CCSD(T)//ωB97X-D3(BJ) run on the gas-phase ion-pair formation e⁻ + SnOCl → SnCl⁺ + O⁻ + e⁻ (remark: not checked against measurements) finished: thermochemical threshold energy at 0 K = 9.11 eV
CCSD(T)//ωB97X-D3(BJ) run on reaction TiCl2(NH2)2(g) + e⁻ → TiCl2(NH2)⁺(g) + NH2⁻(g) + e⁻ (remark: not checked against measurements; some of this molecule's thresholds have a large triples correction) finished: thermochemical threshold energy at 0 K = 10.88 eV
B2GP-PLYP-D3(BJ)//ωB97X-D3(BJ) run on the gas-phase dissociative electron attachment e⁻ + HNMe2 → NHMe + CH3⁻, parent molecule: dimethylamine (remark: not checked against measurements) finished: thermochemical threshold energy at 0 K = 3.39 eV
r²SCAN-D4//ωB97X-D3(BJ) run on gas-phase electron-impact dissociative ionization GeO + e⁻ → Ge⁺ + O + 2e⁻ (remark: not checked against measurements) finished: thermochemical threshold energy at 0 K = 14.71 eV
r²SCAN-D4//ωB97X-D3(BJ) run on gas-phase dissociative electron attachment e⁻ + ZnCl(OEt) → ZnCl + OEt⁻ (remark: not checked against measurements) finished: thermochemical threshold energy at 0 K = 1.82 eV
PBE0-D3(BJ)//ωB97X-D3(BJ) run on gas-phase DEA reaction NbF5(PH3) + e⁻ → NbF4(PH3) + F⁻ (remark: not checked against measurements) finished: thermochemical threshold energy at 0 K = 1.95 eV
ωB97M-V//ωB97X-D3(BJ) run on the gas-phase dissociative electron attachment e⁻ + ZnMe(CH2Ph) → Zn(CH2Ph) + CH3⁻ (remark: not checked against measurements) finished: thermochemical threshold energy at 0 K = 3.04 eV
PBE0-D3(BJ)//ωB97X-D3(BJ) run on the gas-phase dissociative ionization e⁻ + MoCl2I → MoCl2 + I⁺ + 2 e⁻ (remark: not checked against measurements; includes a large, rough spin-orbit shift) finished: thermochemical threshold energy at 0 K = 13.03 eV
ωB97M-V//ωB97X-D3(BJ) run on electron-attachment-induced NO loss from gas-phase Co(CO)(NO)(PH3) giving Co(CO)(PH3)⁻ (remark: not checked against measurements; spin-contaminated; a ground state's spin is unsure; a structure keeps a stray imaginary mode) finished: thermochemical threshold energy at 0 K = 1.65 eV
B2GP-PLYP-D3(BJ)//ωB97X-D3(BJ) run on the gas-phase dissociative ionization e⁻ + SiMe(OH)3 → SiMe(OH)2 + OH⁺ + 2 e⁻ (remark: not checked against measurements) finished: thermochemical threshold energy at 0 K = 18.69 eV
r²SCAN-D4//ωB97X-D3(BJ) run on gas-phase dissociative electron attachment e⁻ + InMe(NH2) → In(NH2) + CH3⁻ (remark: not checked against measurements) finished: thermochemical threshold energy at 0 K = 0.89 eV
CCSD(T)//ωB97X-D3(BJ) run on electron-impact cracking of MoO2Br gas to MoO2⁺ + Br + 2e⁻ (remark: not checked against measurements; some of this molecule's thresholds have a large triples correction) finished: thermochemical threshold energy at 0 K = 12.44 eV